DFT results

formula & theory & remark & electron barrier [eV] & hole barrier [eV] \\
\hline
Mo3Si on 3C-SiC(001) & r2SCAN with HSE06 band edges & this method failed its lab check & 0.43 & 1.79 \\